| formula | space group | case | functional | remark | result |
|---|---|---|---|---|---|
| m-ZrO2 | - | Nb dopant on a Zr site next to an Y dopant on a Zr site (Nb_{Zr}–Y_{Zr}), charge +1, spin 1/2, about C1 symmetry, nucleus: Y with 7 O at 2.18 to 2.36 Å, part of the defect, 2.36 Å from the atom with the most spin | DD-PBE0 on HSE06 geometries | - | net spin within the atom's Voronoi cell -0.005 electrons |
| hexagonal La2O3 | - | vanadium dopant on a La site, charge +1, spin 1/2, about Cs symmetry, nucleus: La with 7 O at 2.32 to 2.73 Å, 3.39 Å from the atom with the most spin | DD-PBE0 on HSE06 geometries | - | net spin within the atom's Voronoi cell 0.003 electrons |
| β-Si3N4 | P63/m | C on Si's site next to Mg on Si's site, charge -1, spin 1/2, about C1 symmetry, nucleus: Si with 4 N at 1.70 to 1.75 Å, 1.7 Å from the atom with the most spin | HSE06 | - | net spin within the atom's Voronoi cell 0.009 electrons; N_s↑ − N_s↓ in the atom's PAW sphere -0.003 electrons; integrated p spin density inside the atomic PAW sphere -0.004 electrons; d contribution to the site's PAW-sphere spin magnetisation 0.009 electrons |
| corundum (Al2O3) | - | La dopant on an Al site next to a Si dopant on an Al site (La_{Al}–Si_{Al}), charge 0, spin 1/2, about C1 symmetry, nucleus: Si with 3 O at 1.69 to 1.72 Å, part of the defect and with the most spin | DD-PBE0 on HSE06 geometries | this charge is never the stable one | net spin within the atom's Voronoi cell 0.511 electrons |
| zinc blende InP | F-43m, cubic | N dopant on a P site next to a P-site vacancy (N_{P}–V_{P}), charge 0, spin 1/2, about C1 symmetry, nucleus: P with 4 In at 2.54 to 2.58 Å, 6.64 Å from the atom with the most spin | HSE06 | this charge is never the stable one | net spin within the atom's Voronoi cell 0.025 electrons; N_s↑ − N_s↓ in the atom's PAW sphere 0.003 electrons; integrated p spin density inside the atomic PAW sphere 0.011 electrons |
| beta-Ga2O3 | C2/m, monoclinic | In dopant on a Ga site next to a Zn dopant on a Ga site (In_{Ga}–Zn_{Ga}), charge 0, spin 1/2, on the Ga site with 4 O at a mean 1.84 Å and the Ga site with 6 O at a mean 2.00 Å, about Cs symmetry, nucleus: Ga with 4 O at 1.83 to 1.87 Å, 4.44 Å from the atom with the most spin, mean of 2 alike | r2SCAN on HSE06 geometries | - | net spin within the atom's Voronoi cell 0.000 electrons |
| o-HfO2 | Pca21, orthorhombic | N dopant on an O site next to a Sc dopant on a Hf site (N_{O}–Sc_{Hf}), charge +3, spin 1/2, on the O site with 3 Hf at a mean 2.10 Å, about C1 symmetry, nucleus: Hf with 6 O at 2.04 to 2.23 Å and 1 N at 2.30 Å, 2.3 Å from the atom with the most spin | HSE06 | the electron may be partly the host's own | net spin within the atom's Voronoi cell 0.003 electrons; d contribution to the site's PAW-sphere spin magnetisation 0.003 electrons |
| 4H-SiC | P63mc, hexagonal | Sc dopant on a Si site next to an interstitial O atom (Sc_{Si}–O_{i}), 4H polytype, charge +1, spin 1, on the quasi-cubic site of Si, about C1 symmetry, nucleus: Sc with 1 O at 2.03 Å and 5 C at 2.08 to 2.63 Å, part of the defect, 2.48 Å from the atom with the most spin | r2SCAN on HSE06 geometries | the ground state is unsure | net spin within the atom's Voronoi cell 0.154 electrons |
| wurtzite AlN | P63mc | Zr on Al's site next to Zr on Al's site, charge -1, spin 1/2, about Cs symmetry, nucleus: Zr with 5 N at 2.11 to 2.62 Å, part of the defect and with the most spin | r2SCAN on HSE06 geometries | - | net spin within the atom's Voronoi cell 0.348 electrons |
| zinc blende Si0.5Ge0.5 | - | Au dopant on a Si site (Au_{Si}), an ordered alloy, charge 0, spin 1/2, about Cs symmetry, nucleus: Ge with 3 Si at 2.35 to 2.39 Å and 1 Au at 2.43 Å, 4.06 Å from the atom with the most spin | HSE06 | not the lowest state that a search found; the ground state is unsure; sensitive to the k-mesh | net spin within the atom's Voronoi cell 0.062 electrons; N_s↑ − N_s↓ in the atom's PAW sphere 0.003 electrons; integrated p spin density inside the atomic PAW sphere 0.030 electrons; d contribution to the site's PAW-sphere spin magnetisation 0.003 electrons |
| diamond-cubic Ge | - | interstitial Co atom (Co_{i}), at the measured lattice, charge +1, spin 1, about Td symmetry, nucleus: Ge with 4 Ge at 2.45 to 2.49 Å and 1 Co at 2.53 Å, 2.53 Å from the atom with the most spin, mean of 4 alike | r2SCAN on HSE06 geometries | - | net spin within the atom's Voronoi cell 0.026 electrons |
| zinc blende GaAs | - | Ga-on-As antisite next to a Ga-on-As antisite (Ga_{As}–Ga_{As}), charge +1, spin 1/2, about Cs symmetry, nucleus: Ga with 3 As at 2.45 to 2.54 Å and 1 Ga at 2.56 Å, 5.14 Å from the atom with the most spin | DD-PBE0 on HSE06 geometries | the ground state is unsure | net spin within the atom's Voronoi cell -0.007 electrons |
| tetragonal SrTiO3 | I4/mcm, tetragonal | Tc dopant on a Ti site (Tc_{Ti}), charge -1, spin 1, about C2h symmetry, nucleus: Ti with 6 O at 1.87 to 2.00 Å, 3.88 Å from the atom with the most spin, mean of 2 alike | DD-PBE0 on HSE06 geometries | some of the distortion may be the host's own | net spin within the atom's Voronoi cell -0.039 electrons |
| tetragonal HfSiO4 | I41/amd, tetragonal | Si-on-Hf antisite next to an O-site vacancy (Si_{Hf}–V_{O}), charge -1, spin 1/2, about C1 symmetry, nucleus: Hf with 7 O at 2.06 to 2.32 Å, 3.92 Å from the atom with the most spin | HSE06 | - | net spin within the atom's Voronoi cell 0.012 electrons; d contribution to the site's PAW-sphere spin magnetisation 0.009 electrons |
| alpha-quartz GeO2 | P3121 | Al on Ge's site next to P on Ge's site, charge +1, spin 1/2, about C1 symmetry, nucleus: Al with 4 O at 1.69 to 1.85 Å, part of the defect, 1.85 Å from the atom with the most spin | PBEsol on HSE06 geometries | HSE06, which gave the structure, may spread the hole too far | net spin within the atom's Voronoi cell -0.010 electrons |
| sinoite (Si2N2O) | - | Mn dopant on a Si site (Mn_{Si}), charge +1, spin 1, about C1 symmetry, nucleus: Si with 1 O at 1.61 Å and 3 N at 1.71 to 1.76 Å, 3.0 Å from the atom with the most spin, mean of 2 alike | HSE06 | - | net spin within the atom's Voronoi cell 0.007 electrons; N_s↑ − N_s↓ in the atom's PAW sphere 0.002 electrons; integrated p spin density inside the atomic PAW sphere 0.004 electrons; d contribution to the site's PAW-sphere spin magnetisation 0.002 electrons |